Crystal; Space group; Functional; Remark; top zone-centre optical mode [cm-1]
Pt2IrAg; Pmmm; PBEsol; without LO-TO splitting; 196
Pb2TlKBr6; R3; SOGGA; without LO-TO splitting; 148